Calculated properties

Within r2SCAN+SOC, the (010) facet of Y3C (space group Immm) (film 5.0 angstroms in thickness) (remark: doubtful: it includes the strain energy of another functional's geometry) is found to have a surface energy of 0.86 J/m2.
The (110) facet of Fe7Co (space group Fmmm) (film 9.9 angstroms in thickness) was studied in EAM (force field), where its surface energy equals 1.35 J/m2.